SrZnCo2F8 (P2/m) by r2SCAN+U (remark: has imaginary modes; without LO-TO splitting) → top optical phonon 497 cm⁻¹
LuSBr (Pmmn) by r2SCAN+rVV10 (remark: without LO-TO splitting) → top optical phonon 328 cm⁻¹